insoluble anhydrite (CaO4S), +0.8% [100] uniaxial strain | r2SCAN | ΔE vs. the undeformed cell 0.311 meV per atom | uniaxial stress (tension positive) 0.970 GPa
Ba2HgO2Br2 (C2/m) | SevenNet-l3i5+D3(BJ) (machine-learned potential) (remark: without LO-TO splitting) | top zone-centre optical mode 609 1/cm
Al2Na2SSe2Te (C2) | PBEsol | softest optical mode frequency at q = 0 (negative if unstable) 52.01 1/cm | ⟨ε∞⟩ 5.035 | directionally averaged long-wavelength refractive index 2.244
Au2Cu (P4/nmm) | EAM (force field) | softest optical mode frequency at q = 0 (negative if unstable) 48.28 1/cm
Al2As3In2Sb (R3m), +2% [1-100] uniaxial strain | r2SCAN | atomic volume 27.4 Å³ per atom
Hf3P4V (P3m1) | WC | net magnetization 0.05 μB/atom
Zn2Y2Cu2As3P (Cm), +2% biaxial strain in the (001) plane | PET-OMAD-S (machine-learned potential) | ΔE vs. the undeformed cell 4.757 meV per atom | mean in-plane normal stress in the tension-positive convention 2.183 GPa
Ag2F6RbRh (R-3) | SCAN+rVV10 | theoretical energy gap 2.06 eV
MgO2ZnZr6 (Fm-3m) | BEEF-vdW | density of electronic states g(E) within roughly 0.4 eV on either side of the Fermi level 0.974 states/eV per atom | Voigt–Reuss–Hill shear modulus 14.21 GPa | polycrystalline Young's modulus (Hill) 41.02 GPa | largest normal-mode wavenumber at the simulation cell's Brillouin-zone center 471.2 1/cm | Poisson's ratio (Voigt–Reuss–Hill average) 0.444 | aggregate compressional wave velocity VP 4.780 km/s
rutile O2Ti | r²SCAN+D3(BJ)-ATM | ε(0) 340.9; vs experiment: static permittivity 173 (rutile, single crystal, along the principal crystal axis)
AlInN2 (R3m), biaxial ε∥ = +3%, (10-10) plane | r2SCAN | ΔE vs. the undeformed cell 22.82 meV per atom | mean in-plane normal stress in the tension-positive convention 9.281 GPa
InAlBAs3 (Pmn21) | HSE03 | theoretical energy gap 0.89 eV
Ag2CuPt3 (P-3m1), -2% [11-20] uniaxial strain | OFR2 | density of electronic states g(E) within roughly 0.2 eV on either side of the Fermi level 0.416 states/eV per atom
Cl6LiMo (R-3) | vdW-DF (remark: without LO-TO splitting) | top zone-centre optical mode 339 1/cm
HfNb2 (Cmcm) | PET-MAD-S 1.6 (machine-learned potential) | enthalpy of formation 0.05 eV atom⁻¹
Au3VSSe3 (R3m) | r2SCAN | theoretical energy gap 0.66 eV